First-principles data

Pd8Sn2Bi (space group C2/m), +0.8% uniaxial strain along [100] by HSE06 -> volume per atom 16.9 Å^3/atom
TbPtC2 (space group Amm2, No. 38), under uniaxial strain of -2% in the [100] direction by r2SCAN (remark: doubtful: the cells may be in different spin or electronic states, so their differences needn't come from the stated change) -> average DOS within approximately ±0.2 eV of the Fermi level 1.159 states/eV per atom, average v_F 1.067 10⁵ m/s, near-E_F spin polarization -85.12 %, maximum site-projected spin moment 5.688 μ_B
HgI2 (space group Cmc21) by GW (G₀W₀@PBE) -> calculated E_gap 3.23 eV; vs expt.: band gap 2.39 eV (β)
ZrAl2N (space group Cmmm) by PBEsol -> calculated E_gap 0.00 eV